PBEsol gives cubic La₂Zr₂O₇ [Fd3̄m] ((111) in-plane biaxial strain of -1.2%) a strain energy per atom of 4.163 meV atom⁻¹ and an average in-plane normal stress (+ tensile, − compressive) of -4.013 GPa.
r2SCAN+rVV10 gives monoclinic CuTaF₆ [C2/m] a mean distance between the copper site and the 4 closest atoms of 2.099 Å.
r2SCAN+D3(BJ) gives triclinic C₁₂H₁₀Cl₂ZnN₂O₄ [P1̄] (ε_[100] = +1.5%, uniaxial) (remark: doubtful) a hole effective mass (harmonic mean over directions) of 1.681 m₀.
PBEsol gives scheelite-type NaO₄I [I4₁/a] ((001) in-plane biaxial strain of -1%) a perpendicular strain ε⊥ along the (001) normal of 0.790 %.
DD-r2SCANH gives cubic BeZn₃Se₄ [P4̄3m] (ε_[001] = +3%, uniaxial) a theoretical lowest direct band-gap energy E_dir of 3.261 eV.
MACE-MPA-0 (machine-learned potential) predicts that tetragonal LiZrPtIn [P4/nmm] has a volume per atom of 18.5 Å3/atom.
SevenNet-0 (machine-learned potential) gives orthorhombic Ir₂Ta [Pnma] (remark: without LO-TO splitting) an ω_max(Γ) of 134 cm-1.
OFR2 gives Ta3Ti2W3 [Immm] (-1.6% uniaxial strain along [001]) a theoretical bandgap of 0.00 eV.
LDA predicts that rhombohedral CdTe [R3̄m] has a theoretical bandgap of 0.41 eV. In experiments on CdTe (zincblende, F-43m), the band gap is 1.43 eV (298 K).
EAM (force field) gives Ti2PtCuAl2 [P-6m2] (-2.4% uniaxial strain along [1-100], other dimensions held) a strain energy per atom of 3.836 meV atom⁻¹ and a σ (uniaxial, tension positive) of -3.332 GPa.
PBEsol gives Mg3Hg4Se2Te5 [R3m] (-1.6% uniaxial strain along [0001]) a theoretical bandgap of 0.00 eV.
PET-OMat-S (machine-learned potential) predicts that tetragonal Ag₂FeCuP₂O₈ [P4̄] (remark: doubtful: it relaxed to a cell whose proportions differ from the given one's by over 8%) has an arithmetic mean of the Voigt and Reuss shear moduli of 15.47 GPa, an E_VRH of 42.30 GPa, a C11 of 121.7 GPa, a C12 of 78.49 GPa, a C13 of 53.56 GPa and a C33 of 39.70 GPa.